Computed values

SiO2 on (001) silicon (model 2), O atom (bonded to 2 Si at 1.62 to 1.64 Å with an angle of 130°; 2.6 Å from the defect's centre; 0.2 Å into the Si from the interface) at interstitial H (charge 0; spin moment 1 μB; 1.9 Å into the Si from the interface) in a stack
functional: PBEsol ΔSCF on HSE06 geometries
remark: atoms' shifts narrowly missed their lab check; one small model of the interface; includes this model's interface dipole
initial-state part of ΔEB(O 1s) w.r.t. the mean EB of interior sites in amorphous SiO2 with the defect absent: -0.13 eV
ΔBE(O 1s), final-state component, w.r.t. avg. BE inside defect-free a-SiO2: -1.26 eV

bare alpha-Al2O3 (0001), O atom (in C2F3O2; bonded to C; accepting an H bond from O) of reacted CF3COOH (split into C2F3O2 (on Al) and H (on O)), adsorbate coverage of 0.73 per nm²
functional: r2SCAN ΔSCF on r2SCAN+rVV10 geometries
remark: not checked against measurements; other products may be lower
O 1s binding-energy shift excluding final-state relaxation, relative to O bound to C in gaseous CF3COOH: -0.67 eV

dried amorphous SiO2, with strained, exposed Si and 1.4 free OH per nm², O atom (bonded to C, and to Si of the surface) of intact adsorbed HCOOH, coverage 0.69 per nm²
functional: r2SCAN ΔSCF on r2SCAN+rVV10 geometries
remark: its lab check passed, but had no case like this; one small patch, and a learned potential made the glass; the surface is metastable, as it has a lower form; at best metastable, as a reacted form is lower
initial-state term of ΔEB(O 1s) relative to the substrate line: 2.72 eV

amorphous HfO2 with 6.7 OH per nm², O atom (bonded to C, and to Hf of the surface) of intact adsorbed HCOOH, coverage 0.84 per nm²
functional: r2SCAN ΔSCF on r2SCAN+rVV10 geometries
remark: its lab check passed, but had no case like this; one small patch, and a learned potential made the glass; at best metastable, as a reacted form is lower
initial-state term of ΔEB(O 1s) relative to the substrate line: 1.86 eV